Simulation summary

HSE06 on r2SCAN+rVV10 geometries run on WS2/MoS2/WS2 trilayer with AbA CaC AcA stacking (bottom to top), atomic planes listed from the bottom, A/B/C for anions, layers strained to share one in-plane unit cell (remark: not checked against measurements) finished: share of the CBM partial charge density in layer 2 from the bottom = 100 %, share of the CBM partial charge density in layer 3 from the bottom = 0.00 %
HSE06 on r2SCAN+rVV10 geometries run on 3L MoSe2 (AbA/CaC/AcA), registry given bottom first, anions in caps (remark: not checked against measurements) finished: share of the CBM partial charge density in layer 2 from the bottom = 52 %, share of the CBM partial charge density in layer 3 from the bottom = 31 %